First-principles data

## uncovered (111) face of palladium, surface Pd atom (bonded to 9 Pd, and to C of the adsorbate; 0.1 Å above the adsorbate-free surface's top heavy atom) beside intact adsorbed acetylacetone (enol), areal coverage of 0.95 per square nanometer
PBEsol ΔSCF on r²SCAN+rVV10 geometries results
remark: its lab check passed, but had no case like this
core-level Pd 3d5/2 binding energy (from the Fermi level, calibrated to one measured line): 335.39 eV
core-level Pd 3d5/2 binding-energy shift (relative to the substrate's own line): 0.31 eV